Simulation summary

With optB88-vdW, we obtain for ReWSeTe3 in P3m1, trigonal (remark: doubtful: it includes the strain energy of another functional's geometry) a formation enthalpy of 0.1 eV/atom. Calculations on Cd4SeTe3 in P3m1 (+2% biaxial strain in the (0001) plane) with HSE06@PBE yield a theoretical bandgap energy of 1.0 eV. With rev-vdW-DF2, we obtain for RbTe2Se6 in R-3m, rhombohedral (at 3 GPa) an electronic density of states near the Fermi level (within about 0.4 eV) of 0.562 states/eV per atom. With PET-MAD-S 1.6 (machine-learned potential), we obtain for AlPdMg2 in F-43m, cubic a min. optical phonon freq. at Γ (imag. as negative) of 120.7 cm^-1.